Computed values

When RbLa2CoO5 (space group P4/mbm) is calculated with r2SCAN+U, the conduction-band density-of-states effective mass is 23 m_e, the N_C (300 K) is 2.8e+21 cm^-3, the spacing of the two lowest conduction bands in the spin channel of the CBM is 0.00 eV, the separation between the spin-up and spin-down conduction band minima is 0.03 eV, the m_h is 5.0 m_e and the density-of-states mass m_d* for holes is 4.0 m_e.

We ran r2SCAN+rVV10 on C6H11ClNO2Rh (space group P-1) and found that its conduction-band density-of-states effective mass is 7.9 m_e, its N_C (300 K) is 5.5e+20 cm^-3, its gap to the next-higher conduction band is 0.07 eV, its m_h is 39 m_e, its density-of-states mass m_d* for holes is 16 m_e and its effective density of states in the valence band at 300 K is 1.7e+21 cm^-3.

We ran r2SCAN+rVV10 on NaBaSbSe3 (space group P2_1/c) and found that its conduction-band density-of-states effective mass is 1.1 m_e, its N_C (300 K) is 2.7e+19 cm^-3, its gap to the next-higher conduction band is 0.00 eV, its m_h is 2.2 m_e, its density-of-states mass m_d* for holes is 2.2 m_e and its effective density of states in the valence band at 300 K is 7.9e+19 cm^-3.

We ran DFT-r2SCAN on KVO2F2 (space group P2_1/m) and found that its conduction-band density-of-states effective mass is 9.5 m_e, its N_C (300 K) is 7.4e+20 cm^-3, its gap to the next-higher conduction band is 0.02 eV, its m_h is 1.9 m_e, its density-of-states mass m_d* for holes is 10 m_e and its effective density of states in the valence band at 300 K is 8.1e+20 cm^-3.

We ran DFT-r2SCAN on AcAgOS (space group P4/nmm) and found that its conduction-band density-of-states effective mass is 0.30 m_e, its N_C (300 K) is 4e+18 cm^-3, its gap to the next-higher conduction band is 1.70 eV, its m_h is 0.90 m_e, its density-of-states mass m_d* for holes is 1.7 m_e and its effective density of states in the valence band at 300 K is 5.4e+19 cm^-3.

We ran r2SCAN+rVV10 on C5H2F2N2O3 (space group P21/c) and found that its conduction-band density-of-states effective mass is 4.1 m_e, its N_C (300 K) is 2e+20 cm^-3, its gap to the next-higher conduction band is 0.00 eV, its m_h is 4.7 m_e, its density-of-states mass m_d* for holes is 4.0 m_e and its effective density of states in the valence band at 300 K is 2e+20 cm^-3.

When Cs8Ga5H15 (space group Fd-3) is calculated with DFT-r2SCAN, the conduction-band density-of-states effective mass is 5.0 m_e, the N_C (300 K) is 2.8e+20 cm^-3, the gap to the next-higher conduction band is 0.01 eV, the m_h is 9.7 m_e, the density-of-states mass m_d* for holes is 16 m_e and the effective density of states in the valence band at 300 K is 1.6e+21 cm^-3.

When K3La2PrO6 (space group C2/m) is calculated with DFT-r2SCAN, the conduction-band density-of-states effective mass is 1.8 m_e, the N_C (300 K) is 5.9e+19 cm^-3, the gap to the next-higher conduction band is 0.43 eV, the m_h is 3.8 m_e, the density-of-states mass m_d* for holes is 10 m_e and the effective density of states in the valence band at 300 K is 8.2e+20 cm^-3.

When LiBa3NbO6 (space group R-3c) is calculated with DFT-r2SCAN, the conduction-band density-of-states effective mass is 2.5 m_e, the N_C (300 K) is 1e+20 cm^-3, the gap to the next-higher conduction band is 0.43 eV, the m_h is 4.3 m_e, the density-of-states mass m_d* for holes is 11 m_e and the effective density of states in the valence band at 300 K is 9.2e+20 cm^-3.

We ran DFT-r2SCAN on RbMgInO3 (space group Cmcm) and found that its conduction-band density-of-states effective mass is 0.32 m_e, its N_C (300 K) is 4.6e+18 cm^-3, its gap to the next-higher conduction band is 2.99 eV, its m_h is 2.4 m_e, its density-of-states mass m_d* for holes is 10 m_e and its effective density of states in the valence band at 300 K is 8.1e+20 cm^-3.

When K5BrO6 (space group C2/m) is calculated with DFT-r2SCAN, the conduction-band density-of-states effective mass is 0.65 m_e, the N_C (300 K) is 1.3e+19 cm^-3, the gap to the next-higher conduction band is 3.37 eV, the m_h is 12 m_e, the density-of-states mass m_d* for holes is 21 m_e and the effective density of states in the valence band at 300 K is 2.5e+21 cm^-3.

We ran DFT-r2SCAN on BaLa2Ti3O10 (space group Cmcm) and found that its conduction-band density-of-states effective mass is 1.3 m_e, its N_C (300 K) is 3.6e+19 cm^-3, its gap to the next-higher conduction band is 0.42 eV, its m_h is 2.9 m_e, its density-of-states mass m_d* for holes is 6.9 m_e and its effective density of states in the valence band at 300 K is 4.6e+20 cm^-3.

When BiIn2IrO8 (space group Cmmm) is calculated with DFT-r2SCAN, the conduction-band density-of-states effective mass is 6.4 m_e, the N_C (300 K) is 4e+20 cm^-3, the spacing of the two lowest conduction bands in the spin channel of the CBM is 0.45 eV, the m_h is 6.5 m_e, the density-of-states mass m_d* for holes is 7.9 m_e and the effective density of states in the valence band at 300 K is 5.5e+20 cm^-3.

We ran r2SCAN+rVV10 on BaS2 (space group I4/mcm) and found that its conduction-band density-of-states effective mass is 1.6 m_e, its N_C (300 K) is 5e+19 cm^-3, its gap to the next-higher conduction band is 0.27 eV, its m_h is 0.63 m_e, its density-of-states mass m_d* for holes is 0.81 m_e and its effective density of states in the valence band at 300 K is 1.8e+19 cm^-3.

When CaZn2Br6·6H2O (space group C2/m) is calculated with r2SCAN+rVV10, the conduction-band density-of-states effective mass is 0.40 m_e, the N_C (300 K) is 6.3e+18 cm^-3, the gap to the next-higher conduction band is 0.75 eV, the m_h is 2.7 m_e, the density-of-states mass m_d* for holes is 3.4 m_e and the effective density of states in the valence band at 300 K is 1.6e+20 cm^-3.

When Cs2ZnOs(CN)6 (space group Fm-3m) is calculated with DFT-r2SCAN, the conduction-band density-of-states effective mass is 10 m_e, the N_C (300 K) is 8.3e+20 cm^-3, the gap to the next-higher conduction band is 0.00 eV, the m_h is 1.9 m_e, the density-of-states mass m_d* for holes is 9.2 m_e and the effective density of states in the valence band at 300 K is 7.1e+20 cm^-3.

When InCm2SbO7 (space group Imma) is calculated with DFT-r2SCAN, the conduction-band density-of-states effective mass is 0.31 m_e, the N_C (300 K) is 4.4e+18 cm^-3, the spacing of the two lowest conduction bands in the spin channel of the CBM is 1.47 eV, the separation between the spin-up and spin-down conduction band minima is 0.00 eV, the m_h is 2.8 m_e and the density-of-states mass m_d* for holes is 5.0 m_e.

We ran r2SCAN+rVV10 on Cs3Sr2NpSe6 (space group C2/m) and found that its conduction-band density-of-states effective mass is 4.9 m_e, its N_C (300 K) is 2.8e+20 cm^-3, its spacing of the two lowest conduction bands in the spin channel of the CBM is 0.01 eV, its m_h is 5.8 m_e, its density-of-states mass m_d* for holes is 7.7 m_e and its effective density of states in the valence band at 300 K is 5.4e+20 cm^-3.

When SrYCuTe3 (space group Cmcm) is calculated with r2SCAN+rVV10, the conduction-band density-of-states effective mass is 0.67 m_e, the N_C (300 K) is 1.4e+19 cm^-3, the gap to the next-higher conduction band is 0.27 eV, the m_h is 0.58 m_e, the density-of-states mass m_d* for holes is 0.93 m_e and the effective density of states in the valence band at 300 K is 2.2e+19 cm^-3.

When C10H10O3 (space group P-1) is calculated with r2SCAN+rVV10, the conduction-band density-of-states effective mass is 4.1 m_e, the N_C (300 K) is 2.1e+20 cm^-3, the gap to the next-higher conduction band is 0.07 eV, the m_h is 2.6 m_e, the density-of-states mass m_d* for holes is 4.4 m_e and the effective density of states in the valence band at 300 K is 2.3e+20 cm^-3.

When FrCuPaSe3 (space group Cmcm) is calculated with r2SCAN+rVV10, the conduction-band density-of-states effective mass is 11 m_e, the N_C (300 K) is 9.7e+20 cm^-3, the spacing of the two lowest conduction bands in the spin channel of the CBM is 0.00 eV, the density-of-states mass m_d* for holes is 23 m_e, the effective density of states in the valence band at 300 K is 2.7e+21 cm^-3 and the energy offset ΔE to the next same-spin valence band is 0.00 eV.

We ran DFT-r2SCAN on Cs2CaPuO6 (space group Fm-3m) and found that its conduction-band density-of-states effective mass is 45 m_e, its N_C (300 K) is 7.5e+21 cm^-3, its gap to the next-higher conduction band is 1.01 eV, its m_h is 10 m_e, its density-of-states mass m_d* for holes is 38 m_e and its effective density of states in the valence band at 300 K is 5.8e+21 cm^-3.

We ran DFT-r2SCAN on NH4CsBr2 (space group I4_1/amd) and found that its conduction-band density-of-states effective mass is 0.40 m_e, its N_C (300 K) is 6.4e+18 cm^-3, its gap to the next-higher conduction band is 1.38 eV, its m_h is 2.5 m_e, its density-of-states mass m_d* for holes is 12 m_e and its effective density of states in the valence band at 300 K is 1e+21 cm^-3.

We ran r2SCAN+rVV10 on PtP2Br8 (space group C2/m) and found that its conduction-band density-of-states effective mass is 0.73 m_e, its N_C (300 K) is 1.6e+19 cm^-3, its gap to the next-higher conduction band is 1.13 eV, its m_h is 6.4 m_e, its density-of-states mass m_d* for holes is 7.8 m_e and its effective density of states in the valence band at 300 K is 5.5e+20 cm^-3.

We ran DFT-r2SCAN on CsK(NO3)2 (space group C2/c) and found that its conduction-band density-of-states effective mass is 2.6 m_e, its N_C (300 K) is 1.1e+20 cm^-3, its gap to the next-higher conduction band is 0.20 eV, its m_h is 11 m_e, its density-of-states mass m_d* for holes is 10 m_e and its effective density of states in the valence band at 300 K is 8.5e+20 cm^-3.

We ran r2SCAN+rVV10 on Rb6OTe2 (space group P-3m1) and found that its conduction-band density-of-states effective mass is 0.32 m_e, its N_C (300 K) is 4.5e+18 cm^-3, its gap to the next-higher conduction band is 1.79 eV, its m_h is 19 m_e, its density-of-states mass m_d* for holes is 20 m_e and its effective density of states in the valence band at 300 K is 2.3e+21 cm^-3.

We ran DFT-r2SCAN on ordered BeTe0.6Se0.4 (space group I-4m2) and found that its conduction-band density-of-states effective mass is 0.64 m_e, its N_C (300 K) is 1.3e+19 cm^-3, its gap to the next-higher conduction band is 0.39 eV, its m_h is 0.44 m_e, its density-of-states mass m_d* for holes is 1.2 m_e and its effective density of states in the valence band at 300 K is 3.4e+19 cm^-3.

We ran DFT-r2SCAN on Ca2HfZrN4 (space group P2/m) and found that its conduction-band density-of-states effective mass is 0.71 m_e, its N_C (300 K) is 1.5e+19 cm^-3, its gap to the next-higher conduction band is 0.01 eV, its m_h is 0.52 m_e, its density-of-states mass m_d* for holes is 0.86 m_e and its effective density of states in the valence band at 300 K is 2e+19 cm^-3.

When Cs2CeY2S6 (space group C2/m) is calculated with r2SCAN+rVV10, the conduction-band density-of-states effective mass is 35 m_e, the N_C (300 K) is 5.1e+21 cm^-3, the gap to the next-higher conduction band is 0.16 eV, the m_h is 2.1 m_e, the density-of-states mass m_d* for holes is 6.7 m_e and the effective density of states in the valence band at 300 K is 4.4e+20 cm^-3.

When CsMoF6 (space group Immm) is calculated with r2SCAN+U, the conduction-band density-of-states effective mass is 17 m_e, the N_C (300 K) is 1.8e+21 cm^-3, the spacing of the two lowest conduction bands in the spin channel of the CBM is 0.00 eV, the separation between the spin-up and spin-down conduction band minima is 0.53 eV, the density-of-states mass m_d* for holes is 21 m_e and the effective density of states in the valence band at 300 K is 2.5e+21 cm^-3.

We ran DFT-r2SCAN on α-Tm2Si2O7 and found that its conduction-band density-of-states effective mass is 0.50 m_e, its N_C (300 K) is 9e+18 cm^-3, its gap to the next-higher conduction band is 0.59 eV, its m_h is 17 m_e, its density-of-states mass m_d* for holes is 9.2 m_e and its effective density of states in the valence band at 300 K is 7e+20 cm^-3.

When (VO)3(AsO4)2·2H2O (space group P-1) is calculated with r2SCAN+U, the conduction-band density-of-states effective mass is 4.4 m_e, the N_C (300 K) is 2.3e+20 cm^-3, the spacing of the two lowest conduction bands in the spin channel of the CBM is 0.00 eV, the separation between the spin-up and spin-down conduction band minima is 0.80 eV, the m_h is 10 m_e and the density-of-states mass m_d* for holes is 4.8 m_e.